DFT results

When aluminum incorporated on the tin sublattice (Al(Sn)) (site 3 of 5) in Cd1 S6 Sn5 in Pm (1 in every 10 substituted) is calculated with rVV10, the lattice constant a is 6.055 Å, the lattice constant b is 4.039 Å, the lattice constant c is 12.23 Å, the mean distance from the doped site to its 3 nearest neighbours is 2.313 Å and the change in volume per atom is -1.500 %.
We ran PBE+D3(BJ) on a neutral Ta vacancy (site 1 of 2) in Ta3NbS8 in Cm (24-atom cell) and found that its mean outward shift of the defect site's first shell of neighbours is 0.027 Å and its largest shift of a host atom is 0.095 Å.